Calculations on ZnBe3Se4 (P-4m2) with r2SCAN+rVV10 yield a G of 48 GPa and a Young's modulus E of 119 GPa.